Calculated properties

When olivine-type Mg₂GeSe₄ is calculated with r2SCAN meta-GGA, the density is 4.32 g/cm^3, the energy above the convex hull of competing phases is -15 meV per atom and the cohesive energy E_c is 3.48 eV/atom.
When Sr₃Cu₂O₄Br₂ in I4/mmm, tetragonal is calculated with rev-vdW-DF2, the density is 5.35 g/cm^3, the energy above the convex hull of competing phases is -4 meV per atom and the DOS at the Fermi level is 0.14 per eV per atom.
We ran r2SCAN meta-GGA on BaH₂ in P6₃/mmc, hexagonal and found that its density is 4.52 g/cm^3, its energy above the convex hull of competing phases is 20 meV per atom and its cohesive energy E_c is 2.85 eV/atom. When BaH2 (Pnma) is measured, the density is 4.16 g/cm³.
When Na₃VO₃S in R3c, rhombohedral is calculated with r²SCAN+rVV10, the density is 2.66 g/cm^3, the energy above the convex hull of competing phases is -12 meV per atom and the cohesive energy E_c is 4.61 eV/atom.
When YZnGa in P-3m1, trigonal is calculated with r2SCAN meta-GGA, the density is 6.16 g/cm^3, the energy above the convex hull of competing phases is 55 meV per atom, the cohesive energy E_c is 3.43 eV/atom and the DOS at the Fermi level is 0.21 per eV per atom.
When ZrTi3Hg5 in I4mm is calculated with DFT (PBEsol), the density is 12.14 g/cm^3 and the DOS at the Fermi level is 0.92 per eV per atom.
When cubic SrF2 in Fm-3m is calculated with r2SCAN meta-GGA, the density is 4.31 g/cm^3 and the energy above the convex hull of competing phases is -873 meV per atom. When it is measured, the density is 4.24 g/cm³ (theoretical full density).
When In(NO2)Cl2 in Cmcm is calculated with rev-vdW-DF2, the density is 3.02 g/cm^3.
When 24R-SiC is calculated with r2SCAN meta-GGA, the density is 3.22 g/cm^3, the energy above the convex hull of competing phases is -300 meV per atom and the cohesive energy E_c is 6.44 eV/atom. Experiment gives SiC (6H, 15R and 3C mixture) a density of 3.22 g/cm³ (ceramic, hot-pressed, mixed polytypes). Experiment gives SiC (β, F-43m) a cohesive energy of 300 kcal/mol.
We ran r2SCAN meta-GGA on L12 LaSn₃ in Pm-3m, cubic and found that its density is 7.43 g/cm^3, its energy above the convex hull of competing phases is 3 meV per atom, its cohesive energy E_c is 3.96 eV/atom and its DOS at the Fermi level is 0.67 per eV per atom.
When MnSn₃Te₄ in Pm-3m, cubic is calculated with r²SCAN+rVV10, the density is 6.39 g/cm^3, the energy above the convex hull of competing phases is 53 meV per atom, the cohesive energy E_c is 3.28 eV/atom and the DOS at the Fermi level is 0.01 per eV per atom.
When Ag₂IrNbS₄ in R3m, rhombohedral is calculated with r2SCAN meta-GGA, the density is 6.70 g/cm^3, the energy above the convex hull of competing phases is 31 meV per atom and the cohesive energy E_c is 4.54 eV/atom.
We ran DFT (PBEsol) on Hg₂TaVS₄ in R3m, rhombohedral and found that its density is 8.03 g/cm^3 and its DOS at the Fermi level is 0.55 per eV per atom.
We ran r2SCAN meta-GGA on PtAlSi in Pnma, orthorhombic and found that its density is 9.17 g/cm^3, its energy above the convex hull of competing phases is 213 meV per atom, its cohesive energy E_c is 5.23 eV/atom and its DOS at the Fermi level is 0.38 per eV per atom.
We ran r²SCAN+rVV10 on Sr₃B₂Se₆ in Pnnm, orthorhombic and found that its density is 3.94 g/cm^3 and its cohesive energy E_c is 4.46 eV/atom.
We ran r2SCAN meta-GGA on LuAgBi₂ in P4/nmm, tetragonal and found that its density is 11.33 g/cm^3, its energy above the convex hull of competing phases is 94 meV per atom, its cohesive energy E_c is 3.30 eV/atom and its DOS at the Fermi level is 0.33 per eV per atom.